Simulation summary

Compound; Space group; System; Theory; Atomic volume [Å³ per atom]
ordered Mg0.4Zn0.6S0.8Te0.2; R3m, #160; -; r2SCAN; 22.6
HgBiOTe; Cmme, #67; at 1.5 GPa; PBEsol; 22.5
SrMn2P2; P-3m1, #164; -; PBEsol; 17.3
V3Mo2; R-3m, #166; -1.5% uniaxial strain along [0001]; PBEsol; 13.8